r2SCAN+rVV10 predicts that (Zn, Ge)-codoped w-GaN with Zn on 4.17% and Ge on 4.17% of cation sites (0 GPa, one Ga$_{44}$Zn$_2$Ge$_2$N$_{48}$ quasirandom supercell, spatially uniform +P to −P switching through P6_3/mmc) (remark: this method missed its lab check; real films switch at far lower fields) has a homogeneous-switching coercive field from the path's steepest slope, forward of 40.5 MV/cm and a homogeneous-switching coercive field from the path's steepest slope, backward of 40.8 MV/cm.

LDA predicts that polar o-HfO$_2$ with 6.25% of the cations replaced by Y and 1.56% of the O sites left vacant as compensation ((111) layer under equibiaxial strain of 0%, one Hf$_{30}$Y$_2$O$_{63}$ special quasi-random cell, domain-wall-free switching through Pbcm with oxygen displaced across the cation layers) (remark: the same calculation in r2SCAN+rVV10 missed its lab check; real films switch at far lower fields) has a homogeneous-switching coercive field from the path's steepest slope, forward of 20.1 MV/cm and a homogeneous-switching coercive field from the path's steepest slope, backward of 19.1 MV/cm.

LDA gives wurtzite Zn$_{0.67}$Mg$_{0.33}$O doped with In (8.33% of cation sites), charge-compensated by cation vacancies (4.17% of cation sites) (0 GPa, one Zn$_{26}$Mg$_{16}$In$_4$O$_{48}$ quasirandom supercell, spatially uniform +P to −P switching through P6_3/mmc) (remark: the same calculation in r2SCAN+rVV10 missed its lab check; real films switch at far lower fields) a homogeneous-switching coercive field from the path's steepest slope, forward of 3.1 MV/cm and a homogeneous-switching coercive field from the path's steepest slope, backward of 3.0 MV/cm.

r²SCAN predicts that polar orthorhombic (Pca21) ZrO$_2$ with Y on 3.12% of the cation sites and Cl on 1.56% of the anion sites (all stresses relaxed to zero, one SQS model Zr$_{31}$YO$_{63}$Cl, homogeneous (not domain-wall) switching with polar and spacer layers swapped) (remark: the same calculation in r2SCAN+rVV10 missed its lab check; another path to the same state is lower; real films switch at far lower fields) has a homogeneous-switching coercive field from the path's steepest slope, forward of 11.0 MV/cm and a homogeneous-switching coercive field from the path's steepest slope, backward of 8.0 MV/cm.

r²SCAN predicts that Pca2₁ HfO$_2$ with Si on 3.12% and Ti on 3.12% of the cation sites (all stresses relaxed to zero, one SQS model Hf$_{30}$SiTiO$_{64}$, homogeneous (not domain-wall) switching with polar and spacer layers swapped) (remark: the same calculation in r2SCAN+rVV10 missed its lab check; real films switch at far lower fields) has a homogeneous-switching coercive field from the path's steepest slope, forward of 13.6 MV/cm and a homogeneous-switching coercive field from the path's steepest slope, backward of 11.3 MV/cm.

r²SCAN gives polar o-HfO$_2$ with 12.5% of the cations replaced by Y and 3.12% of the O sites left vacant as compensation ((111) film with ε$_{xx}$ = ε$_{yy}$ = +2% in the film plane, one Hf$_{28}$Y$_4$O$_{62}$ SQS supercell, all polar units switched together via the tetragonal phase) (remark: the same calculation in r2SCAN+rVV10 missed its lab check; real films switch at far lower fields) a homogeneous-switching coercive field from the path's steepest slope, forward of 5.8 MV/cm and a homogeneous-switching coercive field from the path's steepest slope, backward of 2.5 MV/cm.

r²SCAN gives polar orthorhombic (Pca21) Hf$_{0.5}$Zr$_{0.5}$O$_2$ with N on 1.56% of the anion sites and F on 1.56% of the anion sites (all stresses relaxed to zero, one SQS model Hf$_{16}$Zr$_{16}$O$_{62}$NF, homogeneous (not domain-wall) switching with polar and spacer layers swapped) (remark: the same calculation in r2SCAN+rVV10 missed its lab check; another path to the same state is lower; real films switch at far lower fields) a homogeneous-switching coercive field from the path's steepest slope, forward of 14.9 MV/cm and a homogeneous-switching coercive field from the path's steepest slope, backward of 11.1 MV/cm.

PBEsol gives (Mg, Ti)-codoped w-GaN with Mg on 8.33% and Ti on 8.33% of cation sites ((0001) layer under equibiaxial strain of -2%, one Ga$_{40}$Mg$_4$Ti$_4$N$_{48}$ special quasi-random cell, domain-wall-free polarity inversion through the h-BN-like layered structure) (remark: the same calculation in r2SCAN+rVV10 missed its lab check; real films switch at far lower fields) a homogeneous-switching coercive field from the path's steepest slope, forward of 42.4 MV/cm and a homogeneous-switching coercive field from the path's steepest slope, backward of 40.1 MV/cm.

LDA gives Pca2₁ HfO$_2$ with Y on 12.5% and Mo on 6.25% of the cation sites (stress-free, one Hf$_{26}$Y$_4$Mo$_2$O$_{64}$ SQS, homogeneous ferroelectric reversal along the tetragonal-mediated path) (remark: the same calculation in r2SCAN+rVV10 missed its lab check; probably an upper bound; real films switch at far lower fields) a homogeneous-switching coercive field from the path's steepest slope, forward of 12.8 MV/cm and a homogeneous-switching coercive field from the path's steepest slope, backward of 11.3 MV/cm.

LDA gives (Mg, Ti)-codoped w-AlN with Mg on 16.7% and Ti on 16.7% of cation sites ((0001) layer under equibiaxial strain of -1%, one Al$_{32}$Mg$_8$Ti$_8$N$_{48}$ special quasi-random cell, domain-wall-free polarity inversion through the h-BN-like layered structure) (remark: the same calculation in r2SCAN+rVV10 missed its lab check; real films switch at far lower fields) a homogeneous-switching coercive field from the path's steepest slope, forward of 27.4 MV/cm and a homogeneous-switching coercive field from the path's steepest slope, backward of 26.8 MV/cm.

PBEsol predicts that Pca2_1 ZrO$_2$ with 12.5 cat.% Al filling consecutive cation layers one by one along the a axis and compensating V_O on 3.12% of O sites (Zr$_{28}$Al$_4$O$_{62}$ simulation cell under stress-free conditions, homogeneous 180° switching with the roles of the ferroelectric and spacer layers reversed) (remark: the same calculation in r2SCAN+rVV10 missed its lab check; the polar phase is strongly distorted; real films switch at far lower fields) has a homogeneous-switching coercive field from the path's steepest slope, forward of 8.7 MV/cm and a homogeneous-switching coercive field from the path's steepest slope, backward of 2.3 MV/cm.

LDA predicts that polar o-Hf$_{0.75}$Zr$_{0.25}$O$_2$ with 6.25% of the cations replaced by La and 1.56% of the O sites left vacant as compensation (all stresses relaxed to zero, one SQS model Hf$_{23}$Zr$_7$La$_2$O$_{63}$, homogeneous (not domain-wall) switching with polar and spacer layers swapped) (remark: the same calculation in r2SCAN+rVV10 missed its lab check; real films switch at far lower fields) has a homogeneous-switching coercive field from the path's steepest slope, forward of 11.8 MV/cm and a homogeneous-switching coercive field from the path's steepest slope, backward of 5.3 MV/cm.

PBEsol predicts that polar orthorhombic (Pca21) ZrO$_2$ with Y on 6.25% of the cation sites and H on 3.12% of the anion sites (unstressed, one Zr$_{30}$Y$_2$O$_{62}$H$_2$ SQS, uniform polarization inversion, SA-type oxygen displacement across the cation planes, Pbcm structure on the path) (remark: the same calculation in r2SCAN+rVV10 missed its lab check; real films switch at far lower fields) has a homogeneous-switching coercive field from the path's steepest slope, forward of 13.9 MV/cm and a homogeneous-switching coercive field from the path's steepest slope, backward of 13.9 MV/cm.

r2SCAN+rVV10 predicts that polar orthorhombic (Pca21) ZrO2 with uncompensated vacancies on 3.12% of the O sites ((111) film at +2% biaxial strain, Zr32O62 cell, uniform polarization reversal through the tetragonal structure) (remark: this method missed its lab check; real films switch at far lower fields) has a homogeneous-switching coercive field from the path's steepest slope, forward of 8.8 MV/cm and a homogeneous-switching coercive field from the path's steepest slope, backward of 8.2 MV/cm.

LDA gives In-substituted wurtzite GaN (8.33% cation-site substitution) ((0001) layer under equibiaxial strain of +2%, one Ga$_{44}$In$_4$N$_{48}$ special quasi-random cell, domain-wall-free polarity inversion through the h-BN-like layered structure) (remark: the same calculation in r2SCAN+rVV10 missed its lab check; real films switch at far lower fields) a homogeneous-switching coercive field from the path's steepest slope, forward of 37.9 MV/cm and a homogeneous-switching coercive field from the path's steepest slope, backward of 37.9 MV/cm.

LDA predicts that polar o-ZrO$_2$ with 6.25% of the cations replaced by Ga and 1.56% of the O sites left vacant as compensation ((111) film, +1% biaxial strain, Zr$_{30}$Ga$_2$O$_{63}$ SQS cell, homogeneous polarization switching with polar and spacer layers interchanged) (remark: the same calculation in r2SCAN+rVV10 missed its lab check; real films switch at far lower fields) has a homogeneous-switching coercive field from the path's steepest slope, forward of 6.7 MV/cm and a homogeneous-switching coercive field from the path's steepest slope, backward of 3.7 MV/cm.